{"compound": "originally bare monoclinic HfO₂(1̄11) on which O has been replaced by 2 Br at 3.1 per nm²", "system": "recoil ejection of HfBr2 from the surface, kick along the outward normal to the group HfBr2 as a whole with ligands that it shared with its neighbours, which has 4 Hf-O and 3 Br-Hf bonds to the surface and whose Hf lies 2.50 Å below the highest atom, 1.31 nm² cell at 0 K, one trajectory after a recoil of 30.62 eV, the departing fragment being the kicked atoms with any ligands that hung on them, less any that have broken away", "method": "r²SCAN molecular dynamics", "backward pull on the departing fragment at 114 fs [eV/Å]": 5.47, "backward pull on the departing fragment at 137.74 fs [eV/Å]": 2.87, "backward pull on the departing fragment at 168.04 fs [eV/Å]": -2.23, "backward pull on the departing fragment at 197.65 fs [eV/Å]": 3.53, "backward pull on the departing fragment at 233.07 fs [eV/Å]": 3.01, "backward pull on the departing fragment at 271.27 fs [eV/Å]": 2.59}
{"compound": "a-SiO₂ with 1.4 free OH/nm²", "system": "ligand transfer O* + SOF2 → O-SOF* + F*, which hands F to a top Si atom (originally bonded to 4 O), 1.45 nm² cell", "method": "transition-state theory on rev-vdW-DF2//r²SCAN+rVV10", "remark": "not checked against measurements; one patch of a glass that a learned potential made; the site is in a strained three-membered ring; the surface is metastable, as it has a lower form", "base-10 logarithm of the forward rate per unoccupied site in s⁻¹, from the gas at 1 Torr, 150 °C": -9.8, "base-10 logarithm of the forward rate per unoccupied site in s⁻¹, from the gas at 1 Torr, 250 °C": -7.8, "base-10 logarithm of the forward rate per unoccupied site in s⁻¹, from the gas at 1 Torr, 350 °C": -6.5, "log10 of the kinetic constant in s⁻¹ for the adsorbed molecule passing over the barrier at 150 °C": -2.4, "log10 of the kinetic constant in s⁻¹ for the adsorbed molecule passing over the barrier at 250 °C": 0.3, "log10 of the kinetic constant in s⁻¹ for the adsorbed molecule passing over the barrier at 350 °C": 2.1}